DFT results

At the rev-vdW-DF2 level, atomic nitrogen incorporated interstitially just below the (111)-oriented Mo surface (nitrogen overlayer of 9.7 atoms/nm² (5 per cell), most loosely bound atom at its most stable interstitial site within a depth of 2.15 Å, others left adsorbed) (remark: this method missed its lab check on pure metals; the layer reconstructs the surface, and other reconstructions may be lower; metastable, as a structure with one of the layer's atoms under the surface lies lower) shows an energy relative to N on the surface of 0.78 eV.
According to rev-vdW-DF2, atomic nitrogen occupying a subsurface interstice of silicon/titanium-terminated Ti<sub>5</sub>Si<sub>3</sub>(0001) (nitrogen overlayer of 4.2 atoms/nm² (2 per cell), most loosely bound atom at its most stable interstitial site within a depth of 2.15 Å, others left adsorbed) (remark: this method missed its lab check on pure metals; reference state: metastable, as a structure with one of the layer's atoms under the surface lies lower) has an energy relative to N on the surface of -2.62 eV.